Formula & Symmetry & Method & Energy of formation [eV/atom] \\
\hline
Cs$_{3}$Cu$_{8}$Sb$_{4}$ & C2/m, no. 12 & vdW-DF3-opt2 & -0.13 \\